Compound, Case, Functional, Result
layered hexagonal (held flat) AlN with Ga on 4.17% of the cation sites and Y on 4.17% of the cation sites, "stress-free, one quasi-random Al44Ga2Y2N48 cell", r2SCAN+rVV10, Al effective coordination number 4.6; mean bond distance of Al to its bonded neighbours 1.950 angstrom; Ga effective coordination number 4.6; mean bond distance of Ga to its bonded neighbours 2.008 angstrom; Y effective coordination number 4.9; mean bond distance of Y to its bonded neighbours 2.186 angstrom
layered hexagonal (held flat) AlN with Zn on 8.33% of the cation sites and Hf on 8.33% of the cation sites, "clamped to the wurtzite phase's (0001) plane at 0% biaxial strain, one quasi-random Al40Zn4Hf4N48 cell", r2SCAN+rVV10, Al effective coordination number 3.5; mean bond distance of Al to its bonded neighbours 1.832 angstrom; Zn effective coordination number 3.4; mean bond distance of Zn to its bonded neighbours 1.938 angstrom; Hf effective coordination number 4.2; mean bond distance of Hf to its bonded neighbours 2.008 angstrom